First-principles data

ScCo₃As₂ (C2/m, #12) was studied in r²SCAN, where its μ_0M_s equals 0.032 T and its spin polarization at the Fermi level equals 28 %.
C₆H₈N₆O₄ (P1̄, #2) was studied in r2SCAN+rVV10, where its mean atoms-in-molecules (AIM) basin volume for C equals 6.9 Å³, its mean atoms-in-molecules (AIM) basin volume for H equals 3.9 Å³, its mean atoms-in-molecules (AIM) basin volume for O equals 16.1 Å³ and its mean atoms-in-molecules (AIM) basin volume for N equals 12.2 Å³.
La₁₁Au₄In₉ (Cmmm, #65) was studied in r²SCAN, where its cell volume per atom equals 28.9 A^3/atom.
BaAg₂Bi₂ (P4/nmm, #129) was studied in r2SCAN+rVV10, where its EFG V_zz (Ba) equals 2.53 ×10²¹ V/m², its EFG asymmetry (Ba) equals 0.00, its Ba quadrupolar coupling magnitude equals 14.4 MHz and its maximum barium nuclear quadrupole resonance (NQR) frequency equals 7.21 MHz.
Ca₅Pd₄Pt (P4/mmm, #123) was studied in r²SCAN, where its L* (CIELAB colour) equals 86, its CIELAB a* equals 1, its b* value equals 16 and its metric chroma C*_ab equals 16.
ScGaO₃ (C2/c, #15) was studied in r²SCAN, where its mean atoms-in-molecules (AIM) basin volume for Sc equals 8.4 Å³, its mean atoms-in-molecules (AIM) basin volume for Ga equals 8.7 Å³ and its mean atoms-in-molecules (AIM) basin volume for O equals 13.9 Å³.
Within r²SCAN, TiMnAu₆ (C2/m, #12) is found to have a d(log moment)/d(log volume) of 0.18 and a B of 151 GPa.
Within r2SCAN+rVV10, Ba₂CeGaS₅ (Cmc2₁, #36) is found to have an occupied Ga 4s band centre relative to the VBM of -8.78 eV, a Ga 4p orbital occupancy per atom of 1.7, a S 3p orbital occupancy per atom of 4.9 and an occupied S 3p band centre relative to the VBM of -3.16 eV.
Within r2SCAN+rVV10, RbAgIBr₆ (Imm2, #44) is found to have an Ag-projected spin moment magnitude from a calculation with spin-orbit coupling of 0.27 μB.
Ca₅LaS₆ (C2/m, #12) was studied in r²SCAN, where its L* (CIELAB colour) equals 37, its CIELAB a* equals -3, its b* value equals -9 and its metric chroma C*_ab equals 10.
Within r2SCAN+rVV10, CuTa₂F₁₂ (P1̄, #2) is found to have a ΔE to next VB (same spin) of 0.93 eV and a magnitude of the VBM offset between spin channels of 0.85 eV.
Within r²SCAN, ordered Sc₃In₀.₅Ga₀.₅ (P4/mmm, #123) is found to have a scandium 3d density of states at the Fermi energy per eV per scandium atom of 0.70, an indium 5s density of states at the Fermi energy per eV per indium atom of 0.004, an indium 5p density of states at the Fermi energy per eV per indium atom of 0.15, a gallium 4s density of states at the Fermi energy per eV per gallium atom of 0.003 and a gallium 4p density of states at the Fermi energy per eV per gallium atom of 0.16.